Calculated properties

crystal & case & theory & remark & transition level above valence band of 4H-SiC (-1/-2) [eV] \\
\hline
a C vacancy near the interface of SiO2 on 4H-SiC(1-100) & 1.2 Å into the 4H-SiC from interface 2, at a site bonded to 4 Si & TASK & one site in one model; a metastable level in HSE06; the carrier is trapped on other atoms nearby; involves a charge that breaks a bond of the interface's own; the same calculation in HSE06 missed its lab check & 2.10 \\